DFT results

{Lu₉Y₃}[Al₈](Al₁₂)O₄₈:Ce phosphor by ΔSCF with PBEsol => emission photon energy 2.476 eV
{Y₁₂}[Al₈](Al₁₂)O₄₈:Ce phosphor by VASP (LDA) => emission photon energy 2.376 eV, vibrational width (T = 300 K) 225 meV